Computed values

DFT-r2SCAN gives Ru at the Σ7(321)[-111] symmetric tilt GB in bcc Mo (substitutional at Mo site, 2.69 solute atoms/nm²) (remark: the solute changed the boundary's structure) a shortest Ru-Mo contact of 2.48 Å, a Bader charge of the Ru solute of -0.96 e and an expansion normal to the boundary relative to the clean boundary of -0.09 Å.